PbCdSn2Se4 (P2/m, monoclinic), +0.75% uniaxial strain along [100] | r2SCAN+SOC | elastic strain energy: 0.252 meV per atom | uniaxial stress σ (positive in tension): 0.400 GPa
TiAu4 (I4/m), +1.6% biaxial strain in the (110) plane | EAM (force field) | elastic strain energy: 2.563 meV per atom | mean biaxial stress (tension positive): 1.387 GPa
half-Heusler ScPtSb (F-43m), -1% biaxial strain in the (110) plane | r²SCAN | elastic strain energy: 3.181 meV per atom | mean biaxial stress (tension positive): -2.384 GPa
SrIr2O6 (P-31m, trigonal), +5.4% shear strain between [11-20] and [1-100] | r²SCAN (remark: doubtful) | elastic strain energy: 5.141 meV per atom | shear stress component: 2.189 GPa